Simulation summary

harmonic transition-state theory on RPBE//rev-vdW-DF2 run on reaction Ru(PhEt)(chd)* → Ru(cyclo[C(CHCH3)CHCHCHCHCH])(chd)* + H* on Ru(0001) precovered with 3.8 NH per nm², 1.59 nm² cell, PhEt: ethylbenzene, chd: 1,3-cyclohexadiene (remark: may be too fast, as any rise to the separated fragments isn't counted; the reactant is unbound in this method, so this means little) finished: log10 of the forward rate constant in s⁻¹ (200 °C) = 7.4, log10 of the forward rate constant in s⁻¹ (300 °C) = 8.4, log10 of the forward rate constant in s⁻¹ (400 °C) = 9.0
r²SCAN run on Σ21 (4-21)[11-2] symmetric tilt grain boundary in rock-salt MgO finished: shortest Mg-Mg distance = 2.71 Å, shortest Mg-O distance = 1.84 Å, shortest O-O distance = 2.79 Å
PBEsol run on single Al atom adsorbed on Mo(110) (remark: the same calculation in r2SCAN+rVV10 missed its lab check on barriers) finished: hopping diffusion barrier in the easiest direction = 0.465 eV
transition-state theory on rev-vdW-DF2//r2SCAN+rVV10 run on Si(001)-2×1 with H background coverage around the reaction site and one Ga atom just beneath that site, reaction Cl* + H* → HCl(g) (recombinative desorption) at the two atoms of one dimer (Si-Cl and Si-H), cell cross-section 2.36 nm² parallel to the surface (remark: r2SCAN+rVV10 missed its lab check on barriers) finished: log10 of the rate constant of crossing the barrier in s⁻¹ (400 °C) = -2.3, log10 of the rate constant of crossing the barrier in s⁻¹ (600 °C) = 1.3, log10 of the rate constant of crossing the barrier in s⁻¹ (800 °C) = 3.6, log10 of the rate constant of crossing the barrier in s⁻¹ (1000 °C) = 5.1